DFT results

formula	space group	system	functional	remark	result
In-Ga-Zn oxide (amorphous, 1:4:1 metal atomic ratio)	-	O atom (neighbours Ga at 1.83 Å (which has 4 O), Ga at 1.87 Å (5 O), Ga at 2.01 Å (6 O)), defect-free, quenched sample 2, 1 eV broadening, energy scale calibrated to ZnO's measured peak	r2SCAN with a full core hole	such values missed their lab check; a learned potential made the glass	onset energy of the oxygen K-edge NEXAFS spectrum at the 0.25 Mb level 533.00 eV; absorption-weighted mean photon energy ⟨E⟩ at the O K edge from 528 to 548 eV 539.06 eV; O K-edge XANES peak energy (peak 1 of 2) 535.6 eV; energy of the 2nd of 2 peaks in the O K-edge XANES 540.3 eV
Ru	P63/mmc	in biaxial tension in (11-20), equal strains in the plane, free along its normal	r2SCAN meta-GGA	-	Ru–Ru bond length (most elongated bond, biaxial strain ε = 0%) 2.641 angstrom; Ru–Ru bond length (most elongated bond, biaxial strain ε = 0.8%) 2.659 angstrom; Ru–Ru bond length (most elongated bond, biaxial strain ε = 2%) 2.688 angstrom; Ru–Ru bond length (most elongated bond, biaxial strain ε = 4%) 2.736 angstrom; Ru–Ru bond length (most elongated bond, biaxial strain ε = 6%) 2.786 angstrom
wurtzite AlN	P63mc	Ga_{Al}-N_{i}, charge +2, spin 1/2, about C1 symmetry, nucleus: N with 4 Al at 1.83 to 1.90 Å, 3.7 Å from the atom with the most spin	HSE06 hybrid DFT	-	¹⁴N isotropic hyperfine coupling constant 4.58 MHz; nitrogen-14 anisotropic hyperfine parameter (A∥ − a)/2 1.53 MHz; ¹⁴N NQCC -0.35 MHz; EFG asymmetry parameter η 0.81; local spin population from Voronoi analysis 0.026 electrons; s-projected spin magnetization within the atom's PAW sphere 0.002 electrons
the transition state of the gas-phase protolysis Rh(CH3O)F5 + CH3OH → Rh(CH3O)2F4 + HF	-	quartet path	ωB97X-D3(BJ)	-	magnitude of ν_imag 135 1/cm; Hirshfeld charge of the first reactant fragment -0.30 e; summed atomic spin populations Σρ_spin of the reactant 1 fragment 2.00
reaction TiCpCl3* → TiCpCl2* + Cl* on Si-terminated C54-TiSi2(111) precovered with 17.6 Ti per nm²	-	1.36 nm² cell	optB88-vdW//rev-vdW-DF2	the same calculation in rev-vdW-DF2 missed its lab check on clean surfaces' barriers	saddle-point energy with respect to the gaseous reactant -4.51 eV
TiN	Fm-3m	beryllium diffusion via vacancies, on Ti's site, paired with a vacancy of Ti	r2SCAN meta-GGA	not checked against measurements	solute–vacancy binding energy (positive = attractive) 0.13 eV
Mg at the fcc Ir Σ7 (321)[-111] symmetric tilt GB	-	substituting on the most compressed Ir site, one solute atom per 0.83 nm²	r2SCAN meta-GGA	this method missed its lab check	ΔE_seg (bulk Ir substitutional reference, negative = exothermic segregation) 0.25 eV
HfZrO4	Pc	C_{O}-Ti_{Hf}, polar orthorhombic phase, Hf and Zr in alternate (001) planes, charge +1, spin 1/2, on the O site with 2 Hf and 1 Zr at a mean 2.11 Å, about C1 symmetry, nucleus: O with 2 Hf at 2.12 to 2.24 Å and 2 Zr at 2.15 to 2.24 Å, 4.75 Å from the atom with the most spin	PBEsol on HSE06 geometries	this charge is never the stable one	Fermi contact hyperfine coupling a_iso of ¹⁷O -8.48 MHz; ¹⁷O anisotropic hfi parameter (A∥ − a)/2 -1.50 MHz; ¹⁷O nuclear quadrupole coupling e²Qq/h -1.41 MHz; local spin population from Voronoi analysis 0.011 electrons
monoclinic HfO2	P21/c	Ba on Hf's site next to a vacancy of O, on the O site with 3 Hf neighbours at a mean 2.08 Å, net spin 0 μB at charge +2 and 1 μB at charge +1	HISS	one charge is never the lowest (negative U); one vibration describes it poorly; such values missed their lab check	effective vibrational energy ħΩ of the charge +2 state along the +2/+1 configuration coordinate 61 meV; Huang–Rhys factor on the q = +1 potential energy surface, starting from the q = +2 structure 140; effective vibrational energy ħΩ of the charge +1 state along the +2/+1 configuration coordinate 31 meV
rutile TiO2	P42/mnm	Al on Ti's site next to interstitial H, charge 0, atom: O with 1 H at 0.98 Å, 1 Al at 1.95 Å and 2 Ti at 2.15 to 2.16 Å, 1.0 Å from the defect	PBEsol ΔSCF on r2SCAN geometries	such values missed their lab check	ΔEB(O 1s) relative to the perfect crystal 1.69 eV
α-SnO	P4/nmm	K on Sn's site next to interstitial H, charge 0, atom: O with 1 H at 0.98 Å, 3 Sn at 2.28 to 2.39 Å and 1 K at 2.79 Å, 1.0 Å from the defect	r2SCAN meta-GGA	-	O Bader charge q (ground state) -1.32 e; Bader charge difference Δq of O (defective minus pristine crystal) 0.00 e
α-cristobalite SiO2(101) surface with 4.9 NH2 groups per nm²	-	C atom (in C4H10AlO; bonded to H, O and 2 C) of the adsorbed product of the step N-H* + AlMe2(OiPr) → N-AlMe(OiPr)* + CH4, coverage 0.61 per nm²	HSE06 ΔSCF on r2SCAN+rVV10 geometries	its lab check passed, but had no case like this; one of several forms of this termination; the surface is metastable, as it has a lower form; the product may have lower forms	BE(C 1s) relative to E_vac of the surface prior to adsorption (single-line experimental calibration) 290.44 eV
a-Zr2Al2O7	-	reaction Zr-O + H2 → Zr-H + H-O of one molecule with one Zr-O bond, at one 2.12 Å bond picked for a low transition state, with the attacked Zr bonded to 6 O, and the leaving O to 2 Al and 1 Zr at angles of 108° and 130° to the bond, with the molecule beside it, before it reacts	r2SCAN+rVV10	a learned potential made the glass	Bader effective charge of the Zr being attacked 2.66 e; Bader charge q(O) of the leaving atom -1.56 e; net Bader charge on the reacting molecule's attacking H 0.00 e; partial charge (Bader) on the transferred H -0.03 e
AbC/AbC-stacked ZrSSe over ZrS2 (Se, Zr and S planes from the bottom up)	-	sites lettered from the bottom, anions in capitals, strained to a common lattice	rev-vdW-DF2 with spin-orbit coupling	not checked against measurements	valence-band maximum (VBM) at Γ vs. vacuum above the slab -5.839 eV; wavefunction weight on layer 1 from the bottom at the valence band edge Ev 0.00 %; wavefunction weight on layer 2 from the bottom at the valence band edge Ev 100 %; conduction band minimum at M relative to the top vacuum level -5.464 eV; share of the CBM partial charge density in layer 1 from the bottom 79 %; share of the CBM partial charge density in layer 2 from the bottom 21 %
CuAl2	I4/mcm	randomly distributed substitutional P on Al sites, 2.9 per 100 lattice sites, or 4% of the Al sites	DFT (PBEsol)	-	ρ 4.54 g cm⁻³; volume change relative to the perfect crystal with the same number of lattice sites (uncertainty at least 0.5 percentage points) -0.7 %
reaction MoO2(acac)2* → MoO2(acac)* + acac* on Mo(110) precovered with 9.1 CO per nm²	-	1.75 nm² cell, acac: acetylacetonate	harmonic transition-state theory on RPBE//rev-vdW-DF2	DFT didn't follow the whole path; may be too fast, as any rise to the separated fragments isn't counted	log₁₀ of the reaction probability per gas-surface collision at 300 °C, without blocking by the layer -27.5